Q: What does PET-MAD give for Al24OsRe23Si24 (Amm2, orthorhombic) (temperature: 1200)?
A: The spread in axial thermal expansivity (largest minus smallest) from 300 to 1200 K, by molecular dynamics with a foundation-model potential is 2.7 10⁻⁶/K.

Task: estimate the PET-MAD result for Sc3SbTe3 (I4132, cubic) (temperature: 1200).
Answer: spread in axial thermal expansivity (largest minus smallest) from 300 to 1200 K, by molecular dynamics with a foundation-model potential 0.0 10⁻⁶/K

Task: estimate the PET-MAD result for GaNi4Si7 (P-43m, cubic) (temperature: 1200).
Answer: spread in axial thermal expansivity (largest minus smallest) from 300 to 1200 K, by molecular dynamics with a foundation-model potential 0.0 10⁻⁶/K

Task: estimate the PET-MAD result for Ni2RhSi6 (Immm) (temperature: 1200).
Answer: spread in axial thermal expansivity (largest minus smallest) from 300 to 1200 K, by molecular dynamics with a foundation-model potential 4.3 10⁻⁶/K